| Compound | Symmetry | Case | Theory | Result |
|---|---|---|---|---|
| V3Sc2O8 | C2/m | - | HSE | theoretical bandgap energy 1.92 eV |
| V3Ta2Si3 | Ibam | (1 2 1) slab | r²SCAN | surface energy σ 2.52 J/m² |
| Ga8Mg15Ag8CaTe32 | I-4 | - | HSEsol | ΔHf -0.69 eV per atom |
| LuGa(BO3)2 | R-3 | - | DD-r2SCANH with spin-orbit coupling | theoretical bandgap energy 8.52 eV |